compound, space group, case, theory, uppermost filled 4f level position calculated with r2SCAN + Hubbard U [eV], bottom of the unoccupied 4f states (r2SCAN+U) [eV]
Eu2RhIr, Fm-3m, "U: 5, valence: 2", "r2SCAN+U, with Eu²⁺ and U = 5 eV", -0.5, 9.4
KSr2GdTe4, I4/mmm, "U: 5, valence: 3", "r2SCAN+U, with Gd³⁺ and U = 5 eV", -8.4, 3.6
YbAs2O4Cl, Pnc2, "U: 5, valence: 3", "r2SCAN+U, with Yb³⁺ and U = 5 eV", -4.5, 1.6
Eu2ZnTiO6, R3, "U: 5, valence: 3", "r2SCAN+U, with Eu³⁺ and U = 5 eV", -4.0, 1.8
Eu3Al2P4, C2/c, "U: 5, valence: 2", "r2SCAN+U, with Eu²⁺ and U = 5 eV", -1.0, 9.1
hexagonal Gd(OH)3, -, "U: 5, valence: 3", "r2SCAN+U, with Gd³⁺ and U = 5 eV", -4.4, 7.2
Eu2WO2N2, I4/mmm, "U: 5, valence: 2", "r2SCAN+U, with Eu²⁺ and U = 5 eV", -0.6, 9.8
EuSbO4, P2/c, "U: 5, valence: 3", "r2SCAN+U, with Eu³⁺ and U = 5 eV", -3.5, 2.3
Eu4B2O9, P-1, "U: 5, valence: 3", "r2SCAN+U, with Eu³⁺ and U = 5 eV", -3.4, 2.4